| Compound | Case | Functional | Remark | Result |
|---|---|---|---|---|
| gaseous NbF5(OMe2)⁻ | doublet, anion of: (dimethyl ether)pentafluoroniobium | ωB97X-D3(BJ) | - | shortest central atom–ligand distance d(Nb–F) 1.910 Å; maximum Nb–F distance (central atom to ligand) 2.002 Å; internuclear separation R(Nb–O) 2.343 Å; smallest angle between two Nb–F bonds at the same Nb atom 89 deg; maximum F–Nb–F valence angle 175 deg; smallest F–Nb–O bond angle 77 deg |
| amorphous indium gallium zinc oxide with an atomic ratio of In:Ga:Zn = 3:1:2 | Ga atom (neighbours O at 1.94, 1.95, 1.99 and 2.01 Å; H at 1.65 Å; nearest metal Ga at 2.97 Å; 1.65 Å from the defect) at an O vacancy holding one H (charge 0; as H on metal; the missing O was bonded to 2 In and 1 Ga; nearest metals Ga at 1.8 Å, In at 2.4 Å, In at 2.5 Å, Ga at 3.1 Å and Zn at 3.2 Å) | LAK on r2SCAN geometries | not checked against measurements; a learned potential made the glass; it may ionize in a larger cell; the isotropic part lacks core polarization; this form is never the stable one in HSE06 | isotropic hyperfine coupling a_iso of gallium-69 229 MHz; gallium-69 principal hyperfine value of least magnitude 214 MHz; ⁶⁹Ga hyperfine coupling Ayy (intermediate-magnitude principal value) 215 MHz; largest-magnitude principal value of the ⁶⁹Ga hyperfine tensor 258 MHz |